Al5Co4Ir (space group Cmmm), (010) surface, 10.1 Å thick film
functional: r2SCAN meta-GGA
near-Fermi-level density of states (DOS, window half-width ≈ 0.2 eV): 0.544 states/eV per atom

Ru3Sc4Si, thin (110)-oriented layer, film thickness ~9 Å, plane indexed on the ordered lattice, Ni replacing the outermost Ru atoms
functional: HSE06 hybrid DFT
work function Φ: 3.88 eV

Pb2SnS3 (space group Pmmn), (010) surface, 6.2 Å film
functional: HISS
calculated band gap: 1.03 eV

AlInPSb (space group P2_1/m), (001) surface, 9.7 Å thick film
functional: GGA-PBEsol
surface energy σ: 0.38 J m⁻²